Computed values

- gas-phase dissociative ionization e⁻ + HNEtMe → CH3NHCHCH3 + H⁺ + 2 e⁻, parent molecule: ethylmethylamine: B2GP-PLYP-D3(BJ)//ωB97X-D3(BJ) (remark: this method's mean absolute error is over its lab check's limit) thermochemical threshold at 0 K 17.32 eV
- Cl-loss channel forming RhHCl⁻ in DEA to gaseous RhHCl₂: CCSD(T)//ωB97X-D3(BJ) (remark: not checked against measurements; a ground state's spin is unsure) thermochemical threshold at 0 K 0.76 eV
- gas-phase ion-pair formation e⁻ + Al(nPr)Cl2 → AlCl2⁻ + nPr⁺ (rearranged) + e⁻: r²SCAN-D4//ωB97X-D3(BJ) (remark: not checked against measurements) thermochemical threshold at 0 K 8.23 eV
- gas-phase ion-pair formation e⁻ + ReO(OMe) → ReO⁻ + OCH3⁺ (rearranged) + e⁻: ωB97M-V//ωB97X-D3(BJ) (remark: not checked against measurements) thermochemical threshold at 0 K 10.17 eV
- dipolar dissociation (DD) channel e⁻ + GeF₂(OH)₂ → F⁻ + [GeF(OH)₂]⁺ + e⁻ (gas phase): CCSD(T)//ωB97X-D3(BJ) (remark: not checked against measurements) thermochemical threshold at 0 K 10.55 eV
- gas-phase dissociative electron attachment e⁻ + IrCp(PMe3) → Ir(PMe3)⁻ + Cp: ωB97M-V//ωB97X-D3(BJ) (remark: not checked against measurements; a ground state's spin is unsure) thermochemical threshold at 0 K 3.38 eV
- gas-phase dissociative ionization e⁻ + Mo(NtBu)Me2 → MoMe2⁺ + NtBu + 2 e⁻: r²SCAN-D4//ωB97X-D3(BJ) (remark: not checked against measurements) thermochemical threshold at 0 K 11.87 eV
- gas-phase ion-pair formation e⁻ + GaMe(nPr) → Ga(nPr)⁺ + CH3⁻ + e⁻: CCSD(T)//ωB97X-D3(BJ) (remark: not checked against measurements) thermochemical threshold at 0 K 8.76 eV
- dipolar dissociation (DD) channel e⁻ + TiOCl → Cl⁻ + [TiO]⁺ + e⁻ (gas phase): CCSD(T)//ωB97X-D3(BJ) (remark: not checked against measurements; some of this molecule's thresholds have a large triples correction) thermochemical threshold at 0 K 7.96 eV
- gas-phase ion-pair formation e⁻ + ZrCp(NH2) → Zr(NH2)⁺ + Cp⁻ + e⁻: r²SCAN-D4//ωB97X-D3(BJ) (remark: not checked against measurements) thermochemical threshold at 0 K 8.75 eV
- the gas-phase dissociative ionization e⁻ + dmap → (CH3)2NCH2CHO⁺ + CH3 + 2 e⁻, parent molecule: 1-dimethylamino-2-propoxyl radical: B2GP-PLYP-D3(BJ)//ωB97X-D3(BJ) (remark: not checked against measurements) thermochemical threshold at 0 K 8.11 eV
- gas-phase dissociative ionization e⁻ + Ga(NHMe) → Ga⁺ + NHMe + 2 e⁻: B2GP-PLYP-D3(BJ)//ωB97X-D3(BJ) (remark: not checked against measurements) thermochemical threshold at 0 K 9.34 eV